a single Sb adatom on Ru(0001), with a full layer of H in fcc hollows by r2SCAN+rVV10 -> shortest adatom–H bond length at the saddle point of the hop with the lowest activation energy 2.41 Å, height h at the TS of the most favorable hop, above the top atom of the clean surface 1.16 Å, Bader charge at the transition state of the lowest-barrier hop 0.40 e, Hirshfeld spin moment (absolute value) of the diffusing adatom at the top of the lowest hopping barrier 0.00 μ_B